DFT results

r²SCAN+rVV10 run on bare GaN(10-10), surface N atom (bonded to 3 Ga, and to C of the adsorbate; 0.1 Å above the adsorbate-free surface's top heavy atom) beside intact adsorbed hexafluoroacetylacetone (enol), coverage 1.01 per nm² (remark: at best metastable, as a reacted form is lower) finished: min. N-Ga bond distance = 1.97 Å, max. N-Ga bond distance = 1.99 Å, surface–adsorbate N–C bond length = 1.53 Å